compound	space group	case	theory	electronic DOS in a window of about ±0.2 eV centered on the Fermi energy [states/eV per atom]	elastic strain energy [meV atom⁻¹]	applied uniaxial stress (σ > 0 for tension) [GPa]
Au3Ag4	Immm	+0.75% uniaxial strain along [100]	PBEsol	0.260	0.170	0.550